Simulation summary

crystal & symmetry & case & method & remark & result \\
\hline
β-Si3N4(0001) with 6.0 NH2 and 6.0 NH per nm² & - & etch step (*N)2(*NH)Si(CF3) + HF(g) → (*N)2(*NH)SiF + CHF3(g) (HF replacing CF3), 1.50 nm² cell & rev-vdW-DF2//r2SCAN+rVV10 & r2SCAN+rVV10 missed its lab check on barriers; a higher saddle may lie on the way; a lower path may exist & E$_a$ (from the adsorbed state) 2.48 eV; transition-state energy relative to the separated reactants 1.79 eV; backward activation energy E$_a$,b (adsorbed products as reference) 3.72 eV \\
TiBr4 adsorbed on Al-terminated Al3Ti(110) precovered with 7.1 CH3 per nm² & - & 1.4 nm² cell & optB88-vdW//rev-vdW-DF2 & the same calculation in rev-vdW-DF2 missed its lab check on clean surfaces; an adsorbed state may be short-lived; the layer has a lower arrangement that the search missed; the search may have missed a lower arrangement of the layer; the layer is metastable & ΔE$_{ads}$ (negative for stable adsorption) -0.59 eV \\
Ag_W in a-W$_{50}$Si$_{20}$N$_{30}$ & - & arithmetic mean over sites & RPBE on r2SCAN geometries & not checked against measurements; a learned potential made the glass; the glass settled further at some sites & substitution energy relative to bulk Ag and bulk W 1.96 eV \\
a-InGaO (In:Ga = 1:1) & - & O atom (bonded to 1 In and 2 Ga; 3.49 Å from the defect) at an O vacancy (charge +2; the missing O was bonded to 1 In and 2 Ga; nearest metals In at 2.2 Å, Ga at 2.4 Å, Ga at 2.8 Å, In at 2.9 Å and In at 3.4 Å) & LAK on r2SCAN geometries & such values missed their lab check; a learned potential made the glass; includes a lasting rearrangement of the glass & ¹⁷O quadrupole coupling C_Q (eQV_zz/h) 4.54 MHz \\
cubic ordered AlSb$_{0.75}$As$_{0.25}$ & P-43m & interstitial nitrogen atom, atomically ordered alloy, each species in equilibrium with its pure elemental phase & rev-vdW-DF2 with HSE06 band edges & a lower state may be missing; not checked against measurements & formation energy ΔE$_f$ with the Fermi level at the center of the bandgap 1.18 eV; lowest-formation-energy charge state at midgap 0.00 e \\
reaction (CH3)2NNH2* → N(CH3)2* + NH2* on Rh(111) precovered with 1.3 hfac per nm² & - & 1.57 nm² cell, hfac: hexafluoroacetylacetonate & optB88-vdW//rev-vdW-DF2 & the same calculation in rev-vdW-DF2 missed its lab check on clean surfaces' barriers & activation barrier relative to the adsorbed reactant 0.57 eV \\
reaction Ir(MeCp)(chd)* → Ir(chd)* + (MeCp)* on Ir(211) precovered with 7.7 NH per nm² & - & 1.82 nm² cell, chd: 1,3-cyclohexadiene & optB88-vdW//rev-vdW-DF2 & the same calculation in rev-vdW-DF2 missed its lab check on clean surfaces' barriers; the barrier may be far too high, as the path may not begin at the reactant's lowest pose & transition-state energy relative to the gas-phase reactant -1.03 eV \\
gas-phase protolysis Ru(acac)2(CO)2 + N2H4 → Ru(NH2NH)(acac)(CO)2 + Hacac & - & Hacac: acetylacetone (enol), acac: acetylacetonate & transition-state theory with Eckart tunneling on r2SCAN-D4//ωB97X-D3(BJ) & the same calculation in ωB97M-V missed its lab check on rates & log₁₀[k$_∞$(100 °C)/(cm³ molec⁻¹ s⁻¹)] -26.2; log₁₀[k$_∞$(200 °C)/(cm³ molec⁻¹ s⁻¹)] -23.7; log₁₀[k$_∞$(300 °C)/(cm³ molec⁻¹ s⁻¹)] -22.1; log₁₀[k$_∞$(400 °C)/(cm³ molec⁻¹ s⁻¹)] -20.9 \\